Compound; System; Method; Hirshfeld spin population on the dinitrogen ligand
gaseous Ru(CO)3(N2)⁺; doublet, cation of: tricarbonyl(dinitrogen)ruthenium; ωB97X-D3(BJ); 0.01